Computed values

gas-phase reaction Te(SiH₃)Cl⁻ → TeCl⁻ + SiH₃ by ωB97M-V//ωB97X-D3(BJ) (remark: not checked against measurements) → 0 K dissociation energy 2.11 eV
gas-phase dissociation TiCl2(NEt2)⁺ (rearranged) → TiCl(NEt2)⁺ + Cl by ωB97M-V//ωB97X-D3(BJ) (remark: not checked against measurements) → 0 K dissociation energy 3.64 eV
gas-phase dissociation Mo(NtBu)2Br⁺ → Mo(NtBu)2⁺ + Br by ωB97M-V//ωB97X-D3(BJ) (remark: not checked against measurements) → 0 K dissociation energy 2.99 eV
the gas-phase dissociation AlMe(tBu)⁻ → Al(tBu) + CH3⁻ by ωB97M-V//ωB97X-D3(BJ) (remark: not checked against measurements) → 0 K dissociation energy 2.84 eV
gas-phase dissociation AlMe(OSiH3)⁻ → Al(OSiH3) + CH3⁻ by ωB97M-V//ωB97X-D3(BJ) (remark: not checked against measurements) → 0 K dissociation energy 2.51 eV
gas-phase dissociation ZnCl2(PMe3)⁺ (in loosely held pieces) → ZnCl2 + PMe3⁺ by ωB97M-V//ωB97X-D3(BJ) (remark: not checked against measurements) → 0 K dissociation energy 0.29 eV
gas-phase dissociation RuI2(CO)4⁺ (rearranged) → RuI2(CO)3 + CO⁺ by ωB97M-V//ωB97X-D3(BJ) (remark: not checked against measurements) → 0 K dissociation energy 7.47 eV
O loss from CrOBr⁺ to give CrBr⁺ in the gas phase by ωB97M-V//ωB97X-D3(BJ) (remark: not checked against measurements; unsure, as CCSD(T) disagrees; a ground state's spin is unsure) → 0 K dissociation energy 3.55 eV